Computed values

Q: What does LAK ΔSCF on r2SCAN geometries give for a Ga atom (with a share of the trapped electrons; neighbours O at 1.88, 1.99, 2.03 and 2.08 Å; nearest metal In at 2.74 Å; 1.72 Å from the defect) at an O vacancy (charge 0; the missing O was bonded to 1 In and 2 Ga; nearest metals In at 1.6 Å, Ga at 1.7 Å, Ga at 2.4 Å, Ga at 3.2 Å and Ga at 3.7 Å) in amorphous ternary oxide containing indium and gallium in a mole ratio of 1 to 2 (remark: not checked against measurements; a learned potential made the glass)?
A: The Ga 2p core-level shift (CLS) from the mean Ga binding energy in the pristine film is -0.19 eV.

Q: What does binary-encounter-Bethe (BEB) theory on G0W0 levels//ωB97X-D3(BJ) give for gaseous LiH (name: lithium hydride) (remark: not checked against measurements)?
A: The electron-impact total ionization cross section (TICS) at 50 eV is 3.55 Å², the electron-impact total ionization cross section (TICS) at 70 eV is 3.23 Å², the electron-impact total ionization cross section (TICS) at 100 eV is 2.79 Å², the electron-impact total ionization cross section (TICS) at 200 eV is 1.90 Å², the electron-impact total ionization cross section (TICS) at 500 eV is 1.01 Å² and the electron-impact total ionization cross section (TICS) at 1000 eV is 0.588 Å².

Q: What does DFT (r2SCAN) give for a Cr–Au defect pair (Cr_i–Au_Si) in Si (spin state with total moment 2 μB for defect charge +1 and 3 μB for defect charge 0) (remark: may be a broken-symmetry spin state; such values missed their lab check)?
A: The free-to-bound emission linewidth at 0 K (electron capture in charge state +1) is 0.10 eV.

Q: What does hybrid DFT (HSE06) give for Pd substituting for Ga in CuAu-I ordered InGaAs2 (ordered alloy, ground-state structure in each charge state) (remark: the spin is unsure; not checked against measurements)?
A: The algebraically smallest eigenvalue of P_ij, the elastic dipole tensor, in the 0 charge state (positive if the crystal expands) is -6.2 eV, the second-largest principal component of the elastic dipole tensor for charge state 0 (positive if the defect expands the lattice) is -2.4 eV and the elastic dipole tensor, max. principal value (q = 0, > 0 for expansion) is 4.6 eV.

Task: estimate the TASK result for C on O's site with added F near the interface of amorphous SiO2 on amorphous InGaZnO4 (5.4 Å into the amorphous InGaZnO4 from interface 1) (remark: one site in one model; one charge is only metastable; includes a wider rearrangement of the stack; an unsure charge correction; the same calculation in HSE06 missed its lab check).
Answer: (+5/+4) charge transition level above the a-InGaZnO4 VBM 3.94 eV

Q: What does rev-vdW-DF2 give for the band of the Si-O stretch of OH bonded to Si (mixed with the bend of OH bonded to Si; motion of the slab's own bonds; the lower in wavenumber of 2 such; 3 modes per cell) at the reacting site before the step O-H* + MoO2Cl2 → O-MoO2Cl* + HCl on Si0.5Ge0.5(100) with every dimer's Si capped by OH and its Ge by H, the OH groups on alternate sides of the row (supercell cross-section 1.2 nm²) (remark: one random arrangement of the alloy)?
A: The average length of the bonds undergoing the stretching vibration is 1.677 Å.

Q: What does ωB97X-D3(BJ) give for gaseous NbCl5(thf)⁺ (doublet, cation of: pentachloro(tetrahydrofuran)niobium)?
A: The largest angle subtended at Nb by Cl and O is 174 °.

Q: What does optB86b-vdW on r2SCAN geometries give for Be on Zr's site in ZrB2 in P6/mmm (rich limits set by the pure elements or spontaneous vacancies, ignoring other compounds) (remark: not checked against measurements; may not be converged with the cell's size)?
A: The solution energy of Be under Zr-rich conditions, relative to bulk Be is 4.46 eV and the solution energy of Be under B-rich conditions, relative to bulk Be is 1.30 eV.

Task: estimate the dielectric-dependent r2SCAN hybrid on r2SCAN geometries result for Si-site Be at the 90° C-core Shockley partial in SiC in #216 (Burgers vector 1/6⟨112⟩, line along ⟨110⟩, glide plane (111), core structure: glide set, with the double-period reconstruction, one defect per 12.3 Å of line) (remark: the same calculation in r2SCAN missed its lab check in Si).
Answer: defect–dislocation interaction energy at E_F = E_g/2 above the VBM, attraction counted as positive, charge 0 at the core and -1 in bulk 1.13 eV

Q: What does LC-ωPBE-D3(BJ)/SMD//B3LYP-D4 give for the aqueous cleavage of the Si-Ge bond of Si(OH)2-Ge on an edge of a ten-atom cage cut from silicon and capped with H, as on a (100) face, with Si elsewhere (a cluster model of SiGe) by OH⁻ (associative pathway, 3 additional explicit waters, etchant concentration 1 mol/L) (remark: this method missed its lab check; ωB97M-V's barriers for Ge and SiGe are far above those from measured etch rates)?
A: The Gibbs free energy of activation ΔG‡ at 25 °C for the greatest climb from the reactants or any previously reached minimum is 66.3 kJ mol⁻¹ and the per-bond log10 TST rate (rate in s⁻¹) for 1 M etchant at T = 25 °C is 1.2.

Q: What does RPBE on r2SCAN geometries give for W-site V in amorphous W64B20N16 (arithmetic mean over sites) (remark: not checked against measurements; a learned potential made the glass)?
A: The substitutional defect formation energy (bulk V and bulk W reservoirs) is -0.85 eV.

Task: estimate the r2SCAN+rVV10//rev-vdW-DF2 result for the reaction Cu(P(CH3)3)(Cp)* → Cu(P(CH3)3)* + (Cp)* on Al-terminated θ-CuAl2(001) precovered with 6.0 C2H5 per nm² (cell cross-section 1.83 nm^2) (remark: the same calculation in rev-vdW-DF2 missed its lab check on clean surfaces' barriers; the surface itself rearranges; it may split as it lands; the saddle has no imaginary mode on a rigid slab; the layer rearranges into a higher form than its reference, and a lower one may exist; the search may have missed a lower arrangement of the layer; getting through the layer probably has a higher barrier).
Answer: intrinsic activation energy of the surface step, from the adsorbed reactant 1.64 eV

Task: estimate the RPBE//rev-vdW-DF2 result for Si2H6(ads) → 2 SiH3(ads) on Rh(211) with 5.6 preadsorbed Cl atoms per nm² (cell cross-section 1.07 nm^2) (remark: an adsorbed state may be short-lived; the path may rise further; only an estimate, as no saddle converged).
Answer: activation energy of the reverse reaction from the separately adsorbed products 3.03 eV

Task: estimate the DFT (r2SCAN) result for an O atom (bonded to 1 In and 2 Ga at 1.85 to 2.09 Å) in amorphous In-Ga-Zn oxide (In:Ga:Zn = 1:4:1) (defect-free, quenched sample 8) (remark: such values missed their lab check; a learned potential made the glass).
Answer: ¹⁷O C_Q 5.57 MHz and asymmetry η_Q of the quadrupole coupling tensor 0.67

Task: estimate the PBEsol on rescaled r2SCAN geometries result for interstitial N in Ag in Fm-3m (under 1 bar of N2, if no compound forms) (remark: the same calculation in r2SCAN missed its lab check on heats of solution).
Answer: log10 of the equilibrium concentration of dissolved N in atoms per host atom at 100 °C -43.5, log10 of the equilibrium concentration of dissolved N in atoms per host atom at 400 °C -25.9 and log10 of the equilibrium concentration of dissolved N in atoms per host atom at 800 °C -17.7

Q: What does r2SCAN-D4/SMD//B3LYP-D4 give for the scission by HF(aq) with H3PO4(aq) of the Si–N bond in the Si(NH2)F2-N(SiH3)2 cluster model of SiN_x (1 M pre-complexed etchant, +3 explicit H2O, associative route) (remark: this method missed its lab check; the change with temperature is unreliable; another of the molecules may react from a side branch more easily; rough, as its top isn't a saddle; ωB97M-V's Si-N barriers are far below those from measured etch rates)?
A: The log10 k (Eyring, per bond, k in s⁻¹, 80 °C, 1 M preassociated etchant) is 8.6 and the log10 k (Eyring, per bond, k in s⁻¹, 160 °C, 1 M preassociated etchant) is 7.6.

Q: What does DFT (PBEsol) give for orthorhombic antipolar ZrO2 (space group No. 61, Pbca) containing cerium on 6.25% of its cation sites (in-plane lattice fixed to the polar phase's (001) plane at +3% biaxial strain, most stable orientation of this phase, one Zr30Ce2O64 special quasirandom structure) (remark: not checked against measurements)?
A: The shortest pseudocubic lattice parameter is 4.921 Å, the second-longest pseudocubic lattice parameter is 5.229 Å and the largest of the three pseudocubic cell lengths is 5.432 Å.

Task: estimate the PBEsol ΔSCF on r2SCAN+rVV10 geometries result for an N atom (in C8H24N4Ta; bonded to 2 C and Ta, and to Ge of the surface) of the adsorbed product of the step Ta(NMe2)5 → Ta(NMe2)4* + NMe2* on bare Ge(100), with buckled dimers (p(2×2)) (coverage 0.78 per nm²) (remark: not checked against measurements; the product may have lower forms).
Answer: shift of the N 1s binding energy relative to N bonded to 2 C and Ta in gaseous Ta(NMe2)5, mean over 5 alike atoms 1.29 eV

Task: estimate the DFT (r2SCAN) result for an In atom (bonded to 5 O; 2.82 Å from the defect) at interstitial H (charge -1; as a hydroxyl; nearest metals Zn at 2.4 Å, Zn at 2.5 Å, In at 2.7 Å, In at 2.8 Å and In at 3.0 Å) in amorphous ternary oxide containing indium and zinc in a mole ratio of 2 to 1 (remark: such values missed their lab check, which had only other elements; a learned potential made the glass; metals trap two of the electrons, and in HSE06 such forms are almost never as stable as charge +1; includes a lasting rearrangement of the glass; the sign means little, as η is near 1).
Answer: ¹¹⁵In NMR quadrupolar coupling parameter C_Q 176 MHz and asymmetry η_Q of the quadrupole coupling tensor 0.94

Task: estimate the DFT (r2SCAN) result for polar Pca2₁ orthorhombic ZrO2 (film constrained in plane to the (011) net of the polar phase, biaxially strained by -1%, in its own energetically favored orientation) (remark: not checked against measurements).
Answer: shortest pseudocubic lattice parameter 5.073 Å, second-longest pseudocubic lattice parameter 5.090 Å and largest of the three pseudocubic cell lengths 5.233 Å

Q: What does hybrid DFT (HSE06) give for C on O's site next to F on O's site in alpha-Al2O3 in R-3c (charge 0, spin 1/2, about C1 symmetry, nucleus: Al with 5 O at 1.88 to 2.06 Å and 1 C at 1.90 Å, 1.9 Å from the atom with the most spin) (remark: the isotropic part lacks core polarization)?
A: The smallest-magnitude principal component of A(²⁷Al) is 1.58 MHz, the aluminum-27 A-tensor principal value ranked second by magnitude is 2.50 MHz and the largest-magnitude principal value of the ²⁷Al hyperfine tensor is 16.1 MHz.

Q: What does optB88-vdW//rev-vdW-DF2 give for the reaction AlH3(N(CH3)3)* → AlH3* + N(CH3)3* on Al/Sc-terminated Al3Sc(111) precovered with 2.5 Me-amd per nm² (2.03 nm² cell, Me-amd: N,N'-dimethylacetamidinate) (remark: the same calculation in rev-vdW-DF2 missed its lab check on clean surfaces' barriers; the layer rearranges into a higher form than its reference, and a lower one may exist; only an estimate, as no saddle converged)?
A: The apparent activation barrier, referenced to the gas-phase reactant is -0.69 eV.

Task: estimate the DFT (PBEsol) result for Y-substituted m-phase Hf0.25Zr0.75O2 (P21/c) with an Y cation fraction of 6.25% and a compensating O-vacancy fraction of 1.56% (0 GPa, Zr23Hf7Y2O63 quasirandom supercell, single configuration) (remark: not checked against measurements).
Answer: mean optical dielectric constant 5.11

Q: What does DD-PBE0 on HSE06 geometries give for a vacancy–Sn defect pair (Vac_Ga–Sn_Ga) in GaAs (charge 0, spin 1, about Cs symmetry, nucleus: As with 3 Ga at 2.44 to 2.46 Å, 3.71 Å from the atom with the most spin, mean of 2 alike) (remark: probably depends on the cell's size)?
A: The net unpaired spin inside the atomic Voronoi polyhedron is 0.280 electrons.